{"formula": "monolayer Ga2S3 in the α-In2Se3 structure", "case": "at +4% biaxial strain, in a form with sixfold metals and the middle anion centred (AbCaB), on the polar form's lattice", "xc": "DFT (LDA)", "remark": "not checked against measurements", "relative energy with respect to the polar structure [meV per 5-atom cell]": 504.17}
{"formula": "2D In2Se3 (monolayer, structure type α-In2Se3)", "case": "at +4% biaxial strain, in a form with sixfold metals and the middle anion moved towards a lower metal, on the polar form's lattice", "xc": "DFT (LDA)", "remark": "not checked against measurements", "relative energy with respect to the polar structure [meV per 5-atom cell]": 80.71}
{"formula": "monolayer Ga2Se3 in the α-In2Se3 structure", "case": "in a form that is polar, but stacked as AbBaC, on the polar form's lattice", "xc": "DFT (LDA)", "remark": "not checked against measurements; the gap closes away from the polar form, so it's sensitive to the k-mesh", "relative energy with respect to the polar structure [meV per 5-atom cell]": 13.03}
{"formula": "monolayer In2S3 in the α-In2Se3 structure", "case": "in a form with sixfold metals and the middle anion moved towards a lower metal, on the polar form's lattice", "xc": "r2SCAN+rVV10", "remark": "not checked against measurements", "relative energy with respect to the polar structure [meV per 5-atom cell]": -25.54}